Compound	Space group	Method	Remark	Energy of formation [eV per atom]
Ti3VO8	Pm	MS1	doubtful: it includes the strain energy of another functional's geometry	-3.00
Cd2SnZnO4	Imm2	DFT-r2SCAN	-	-1.10
CsLaTa2O6	Fm-3m	DFT-PBEsol	-	-2.75
VNa2RbO4	I-42m, no. 121	SCAN+rVV10	-	-2.44
FeRb3H6	Fm-3m, no. 225	DFT-r2SCAN	-	-0.14
Ag3Mg	Pmmn, no. 59	DFT-PBEsol	-	-0.17
TiZrSe2Te2	P-3m1, no. 164	r2SCAN+rVV10	-	-1.13
kesterite-type ZnCu2GeTe4	-	DFT-PBEsol	-	-0.14
Ni2CoW2Si4	P3m1, no. 156	DFT-PBEsol	-	-0.09
PtCoNi6	Pmm2	DFT-PBEsol	-	-0.01
Y2NiGe3	P6/mmm	DFT-r2SCAN	-	-0.84
Co2NiTi	P4/mmm, no. 123	DFT-r2SCAN	doubtful	-0.29
InCuAuNi	P4_222, no. 93	optB88-vdW	doubtful: it includes the strain energy of another functional's geometry	-0.02
Ir3Sc4	R-3m, no. 166	DFT-PBEsol	-	-0.88
TiNaS2	P-3m1, no. 164	WC	doubtful: it includes the strain energy of another functional's geometry	-1.42
Cs2GeCl2At2	I4/mmm, no. 139	PET-MAD-S 1.6 (machine-learned potential)	-	-1.42